Task: estimate the DD-PBE0 on HSE06 geometries result for a Sn_Ga-Hᵢ pair in zincblende GaAs (charge +1, spin 1/2, about C3v symmetry, nucleus: Ga with 4 As at 2.45 to 2.47 Å, 6.91 Å from the atom with the most spin, mean of 3 alike) (remark: this charge is never the stable one; the isotropic part lacks core polarization).
Answer: ⁶⁹Ga isotropic hyperfine coupling 13.3 MHz and Ga-69 dipolar hyperfine constant A_dip (A∥ = A_iso + 2A_dip) 0.53 MHz

Task: estimate the r2SCAN+rVV10 result for a Ga_Cd center in ordered Mg₀.₇₅Cd₀.₂₅Te (P4̄3m) (alloy with an ordered atomic arrangement) (remark: this charge state isn't settled).
Answer: dNN(Ga–Te) at q = 0 2.82 Å, magnitude of the Ga displacement from its lattice site for defect charge 0 0.02 Å, dNN(Ga–Te) at q = -1 2.88 Å and magnitude of the Ga displacement from its lattice site for defect charge -1 2.00 Å

Task: estimate the result of a mean-field microkinetic model on RPBE//rev-vdW-DF2 (worse than guessing on published processes) for thermal ALD, film: CoSi₂, starting surface: CoSi₂(111), Si-terminated, pulse sequence: Co₂(CO)₈, SiH₃CH₃ (doses: 10 Pa for 2 s then 100 Pa for 10 s, with 5 s purges) (remark: this model missed its lab check; growth from the precursor alone may be false; the model has no sink for the precursor's carbon, so any that stays limits growth; saturation is unsure, as dense layers rebuild the surface; unlimited, CVD-like growth from an endless supply of gas, off the film's composition, with solid C favoured).
Answer: net growth per cycle (GPC) of Co at 300 °C 1.5 atoms/nm², net growth per cycle (GPC) of Si at 300 °C 0.020 atoms/nm² and net growth per cycle (GPC) of Co at 400 °C 15 atoms/nm²

Task: estimate the PBEsol on HSE06 geometries result for an Au_Si-In_Si pair in c-Si (charge -1, spin 1/2, about Cs symmetry, nucleus: Si with 3 Si at 2.32 to 2.36 Å and 1 Au at 2.38 Å, with the most spin, mean of 2 alike) (remark: the isotropic part lacks core polarization).
Answer: ²⁹Si isotropic hf coupling (Axx + Ayy + Azz)/3 -66.8 MHz and ²⁹Si anisotropic hyperfine parameter b (with A∥ = a + 2b) -16.7 MHz

Q: What does DD-r2SCAN give for a N_O-Vac_Zn pair in wurtzite ZnO (μ_tot(q = 0) = 1 μB, μ_tot(q = -1) = 2 μB, q = 0 in a metastable atomic configuration) (remark: one charge is never the lowest (negative U); may be a broken-symmetry spin state; the carrier changes its orbital on the way; from an extrapolated curve; such barriers missed their lab check, and real ones can be far lower)?
A: The height of the crossing point above the initial-state minimum in the configuration coordinate diagram, hole capture at q = -1 is 0.07 eV.

Task: estimate the r2SCAN+rVV10 result for a lone Ru adatom on the Pb-alloyed Ta(110) surface, with Pb in 25% of top-layer sites (remark: the added element's arrangement is assumed).
Answer: nearest-neighbor Ta distance at the lowest-energy site 2.45 Å, height h at the preferred adsorption site, above the top atom of the clean surface 1.03 Å, Bader charge at the most stable site -0.87 e and Hirshfeld spin moment (absolute value) of the adsorbed atom at its global-minimum adsorption site 0.00 μB

Q: What does HSE06 give for chlorine incorporated in place of oxygen in an amorphous In-Ga-O network (In-to-Ga ratio of 1 to 2) (O site with d(O–Ga) = 1.83 Å and d(O–In) = 2.06, 2.15 Å in the defect-free cell) (remark: a learned potential made the glass; not checked against measurements; one site in one model)?
A: The Fermi level, counted upwards from the conduction band minimum, at which the ion takes two electrons and parts into a neutral O vacancy and a distant ion (charge +1) is 0.29 eV.

Q: What does r2SCAN-D4//ωB97X-D3(BJ) give for the gas-phase protolysis WF6 + CH3CH2OH → W(CH3CH2O)F5 + HF (remark: the same calculation in ωB97M-V missed its lab check on transition metals' reaction enthalpies)?
A: The enthalpy change of the reaction at 298 K is -17.5 kJ/mol.

Q: What does harmonic transition-state theory on r2SCAN+rVV10//rev-vdW-DF2 give for the reaction BH* → B* + H* on Pt(111) (remark: the same calculation in rev-vdW-DF2 missed its lab check on barriers)?
A: The log₁₀ of the forward rate constant kf (s⁻¹) at 200 °C is 9.3, the log₁₀ of the forward rate constant kf (s⁻¹) at 300 °C is 9.9, the log₁₀ of the forward rate constant kf (s⁻¹) at 400 °C is 10.4 and the base-10 logarithm of the per-site reverse rate constant in s⁻¹ at 300 °C and unit coverages is 10.5.

Q: What does HSE06 give for a Si_Ge-Y_Ge pair in α-quartz GeO₂ (P3₁21) (charge 0, spin 1/2, about C1 symmetry, nucleus: Ge with 4 O at 1.73 to 1.80 Å, 1.8 Å from the atom with the most spin) (remark: a lower, rearranged state exists; the isotropic part lacks core polarization)?
A: The isotropic component of the germanium-73 hyperfine tensor is 20.2 MHz and the ⁷³Ge axial hyperfine parameter b (defined by A∥ = a + 2b) is 0.45 MHz.

Task: estimate the r²SCAN result for a Zn atom (bonded to 4 O and 1 H; to 4 O without the defect; 1.53 Å from the defect) at an O vacancy holding two H (charge +2; as one H on metal and a hydroxyl; the missing O was bonded to 2 Ga and 2 Zn; nearest metals Zn at 1.5 Å, Ga at 1.9 Å, Zn at 2.2 Å, Ga at 2.3 Å and Ga at 3.3 Å) in In-Ga-Zn oxide (amorphous, 1:3:2 metal atomic ratio) (remark: such values missed their lab check; a learned potential made the glass).
Answer: ⁶⁷Zn quadrupole coupling constant (C_Q) -19.4 MHz and quadrupolar asymmetry 0.61

Task: estimate the r²SCAN result for Mn_Si at the (131) twin boundary in C54 TiSi₂ (lowest-energy configuration, one solute atom per 0.73 nm² of boundary, a the shortest and c the longest lattice vector).
Answer: closest Mn-Si separation at the solute atom 2.50 Å, closest Mn-Ti separation at the solute atom 2.70 Å, atoms-in-molecules (AIM) charge of the Mn solute atom 0.30 e, Hirshfeld magnetic moment of the manganese solute 3.36 μB and V_Voronoi of the Mn solute 14.3 Å^3

Q: What does HISS give for silicon dangling bond with two Si neighbors and one O neighbor, near the interface between Si(001) and Al₂O₃ (0.6 Å into the Si from interface 2, the lower (001) face of Si against Al2O3, total charge 0, reaction: Si• + NH3 → Si-NH2 + H) (remark: one path at one site in one model; the bonds that change differ from those named; the released atom ends up bonded, not free; not checked against measurements)?
A: The ΔETS vs. DB⁰ + NH₃(g) is 1.00 eV and the final-state energy on the reaction path, measured from the unreacted neutral dangling bond and isolated NH₃ is -0.15 eV.

Q: What does LDA give for α-In₂Se₃-structured In₂S₃ bilayer, face to face through the fourfold sides, AcBbA BcCaB → AcBbA CaAbC sliding (with -4% biaxial strain applied, stacking notation starts at the bottom, capitals mark anions) (remark: the same calculation in r2SCAN+rVV10 missed its lab check; a layer's own planes slip at some shifts, so it may keep its form only by symmetry)?
A: The width of a shear domain wall in the Frenkel–Kontorova model is 4.01 nm.

Task: estimate the LAK on r2SCAN geometries result for an O atom (bonded to 3 In and 1 Ga; 3.95 Å from the defect) at an O vacancy with one H 2.9 Å away (charge -1; as H on metal; the missing O was bonded to 2 In, 1 Ga and 1 Zn; the metals nearest to the vacant site are Ga at 1.4 Å, In at 2.0 Å, In at 2.2 Å, Zn at 2.4 Å and Ga at 3.2 Å) in In-Ga-Zn oxide (amorphous, 3:1:1 metal atomic ratio) (remark: such values missed their lab check; a learned potential made the glass; the structure isn't a minimum in HSE06; it may ionize in a larger cell; metals trap two of the electrons, and in HSE06 such forms are almost never as stable as charge +1).
Answer: ¹⁷O quadrupolar coupling constant C_Q -1.54 MHz

Q: What does optB88-vdW//PBE0-D3(BJ) give for the gas-phase reaction CH2CCHNCH2 → CH2CCH + CH2N (remark: not checked against measurements)?
A: The reaction enthalpy ΔrH at T = 298 K is 267.8 kJ/mol.

Q: What does r2SCAN-D4//ωB97X-D3(BJ) give for the gas-phase dissociative ionization e⁻ + LaH(OiPr)2 → La(OiPr)2⁺ + H + 2 e⁻ (remark: not checked against measurements)?
A: The thermodynamic threshold (T = 0 K) is 7.36 eV.

Task: estimate the LAK on r2SCAN geometries result for an O atom (bonded to 2 In and 1 Ga; 2.74 Å from the defect) at an O vacancy holding one H (charge -1; as H on metal; the missing O was bonded to 4 In; nearest metals In at 2.0 Å, In at 2.1 Å, In at 2.3 Å, In at 2.4 Å and In at 3.8 Å) in amorphous oxide of In and Ga in the atomic ratio 1:1 (remark: such values missed their lab check; a learned potential made the glass; it may ionize in a larger cell; metals trap two of the electrons, and in HSE06 such forms are almost never as stable as charge +1).
Answer: ¹⁷O quadrupolar coupling constant C_Q 5.31 MHz

Q: What does r2SCAN+rVV10 give for Pca2₁ HfO₂ with Y on 6.25% and Ta on 6.25% of the cation sites ((001) epitaxial film, biaxial strain of +2%, alloy modelled by one Hf₂₈Y₂Ta₂O₆₄ SQS, spatially uniform switching where the spacer layers turn polar and the polar layers turn into spacers)?
A: The volume per cation at the transition state is 34.52 Å^3 and the theoretical band gap Eg (at the transition state) is 4.34 eV.

Q: What does r²SCAN give for a Zn atom (bonded to 4 O; 3.38 Å from the defect) at an O vacancy (charge +2; the missing O was bonded to 2 Ga and 1 Zn; nearest metals Zn at 2.1 Å, Ga at 2.4 Å, Ga at 2.6 Å, Ga at 2.9 Å and Ga at 3.2 Å) in amorphous oxide of Ga and Zn in the atomic ratio 5:1 (remark: such values missed their lab check; a learned potential made the glass)?
A: The ⁶⁷Zn quadrupole coupling constant (C_Q) is 42.8 MHz and the quadrupolar asymmetry is 0.75.

Task: estimate the TASK on r2SCAN geometries result for Ge (Fd-3m) with Zn on 1.56% of the Ge sites (6.8×10²⁰ cm⁻³) (periodic array of neutral dopants, at the undoped r2SCAN lattice, no spin-orbit coupling, conduction band edge taken at L) (remark: the same calculation in HSE06 missed its lab check).
Answer: optical band gap widening (undoped host, same hole concentration, jellium background) 0.967 eV, conductivity effective mass of the undoped host with an equal hole concentration in jellium 0.299 m_e and unscreened plasma energy Ep of the host crystal with the same hole density compensated by jellium instead of dopant ions 2.51 eV

Task: estimate the PBEsol on rescaled r2SCAN geometries result for Cl trapped at a vacancy of Nb in Al₃Nb (I4/mmm) (Cl coordinated by 8 Al, vacancy formation energy included, Cl from HCl releasing H₂, removed Nb referenced to elemental Nb) (remark: not checked against measurements).
Answer: solution energy E_sol excluding zero-point energy 3.56 eV and solution energy E_sol with r²SCAN ZPE 3.55 eV

Q: What does r²SCAN give for TiB₂ (P6/mmm) (structure type AlB₂, shear plane (0001), shear direction [21̄1̄0], other σij = 0)?
A: The change in volume when sheared to 1.4% strain is 0.0 %, the change in volume when sheared to 3.5% strain is 0.1 %, the change in volume when sheared to 7% strain is 0.6 %, the change in volume when sheared to 10.5% strain is 1.4 %, the change in volume when sheared to 14% strain is 2.4 % and the change in volume when sheared to 17.5% strain is 3.6 %.

Task: estimate the r²SCAN result for interstitial H in amorphous In-Ga-Zn oxide (In:Ga:Zn = 2:2:1) (charge +1, as a hydroxyl whose O is bonded to In at 2.32 Å, In at 2.34 Å, In at 2.35 Å, with the next O 1.8 Å from H) (remark: a learned potential made the glass; this method's wavenumbers just missed their lab check).
Answer: harmonic ν(O-H) 3258 1/cm and O–H bond distance 0.989 Å

Task: estimate the HSE06-D3(BJ) on r2SCAN+rVV10 geometries result for a bilayer of MoSiGeN4 (N-Si-N-Mo-N-Ge-N from the bottom) on WSi2N4 midway between AbBcBbA BcCaCcB and AbBcBbA CaAbAaC stacking (stacking written from the bottom layer up, anion sites capitalized, lattice mismatch fully accommodated by strain) (remark: not checked against measurements; sensitive to the layer spacing, which this method didn't relax).
Answer: ΔE relative to AbBcBbA BcCaCcB stacking 18.62 meV per unit cell

Task: estimate the rev-vdW-DF2 result for the dissociation of adsorbed CH₃CH₂OH into adsorbed CH₃CH₂O and H on the Ru(0001) surface precovered with 1.9 MeCp ligands per nm² (in-plane cell area 1.59 nm²) (remark: this method missed its lab check on clean surfaces' barriers).
Answer: ETS − EIS, with the adsorbed reactant as initial state 0.53 eV and Ea,rev (from separately adsorbed products) 1.31 eV

Q: What does ωB97X-D3(BJ) give for the gas-phase ligand exchange Cu(dmap)2 + SiH2I2 → Cu(dmap)I + SiH2IOCH(CH2N(CH3)2)(CH3) (dmap: 1-dimethylamino-2-propoxide)?
A: The r(Cu–O) of the reacting bond in the first reactant is 1.88 Å, the Mayer bond order of the reacting Cu-O bond in the first reactant is 1.17, the atomic charge of Cu in the first reactant from Hirshfeld population analysis is 0.57 e, the r(Si-I) for the reacting bond of reactant 2 is 2.41 Å, the Si–I Mayer bond order in the second reactant (reacting bond) is 1.18 and the Hirshfeld charge on Si in the second reactant is 0.24 e.

Q: What does binary-encounter-Bethe (BEB) theory on G0W0 levels//ωB97X-D3(BJ) give for gaseous MoH2Cl2 (name: dichlorodihydridomolybdenum) (remark: not checked against measurements)?
A: The Maxwellian electron-impact ionization rate coefficient at Te = 2 eV is 3e-16 m³/s, the Maxwellian electron-impact ionization rate coefficient at Te = 3 eV is 2.7e-15 m³/s, the Maxwellian electron-impact ionization rate coefficient at Te = 5 eV is 1.8e-14 m³/s and the Maxwellian electron-impact ionization rate coefficient at Te = 10 eV is 9.5e-14 m³/s.

Q: What does RPBE//rev-vdW-DF2 give for the reaction Pt(CH3)3Cp(g) → Pt(s) + 9/2 C(s) + 7/2 CH4(g) (remark: this method missed its lab check, putting depositions too far uphill)?
A: The ZPE-uncorrected reaction energy (electronic energies only) is -4.32 eV, the free energy of reaction, ΔGr, at 200 °C and a partial pressure of 1 bar for each gas is -5.64 eV, the free energy of reaction, ΔGr, at 300 °C and a partial pressure of 1 bar for each gas is -5.89 eV and the free energy of reaction, ΔGr, at 400 °C and a partial pressure of 1 bar for each gas is -6.12 eV.

Task: estimate the r²SCAN result for one additional F atom incorporated in an amorphous W₆₄B₂₀N₁₆ matrix (in one cell, at the highest saddle of the easiest endless path, with nearby atoms B 1.95, W 2.01, W 2.10 Å away) (remark: a learned potential made the glass).
Answer: F net atomic charge (Bader partitioning) -0.80 e, approximate partial atomic volume of fluorine 9.8 Å^3 and max. host atom displacement (W moves most) 0.68 Å

Task: estimate the PBEsol ΔSCF on r2SCAN geometries result for a Vac_C-Hᵢ pair in C (Fd3̄m) (charge -3, atom: C with 1 H at 1.11 Å and 3 C at 1.51 Å, 1.1 Å from the defect) (remark: such values missed their lab check; one k-point can split like atoms by about 0.3 eV; it made C-H's shift too negative).
Answer: change in carbon 1s binding energy from its perfect-crystal value -4.09 eV

Q: What does optB86b-vdW give for a bilayer of GaSe-type In2SeTe (Se-In-In-Te from the bottom) in AbbA CbbC stacking (stacking sequence read from the bottom up, capital letters denote anions) (remark: not checked against measurements)?
A: The absolute VBM position (referenced to the vacuum above) is -5.224 eV and the E_CBM w.r.t. the vacuum above the top surface is -4.474 eV.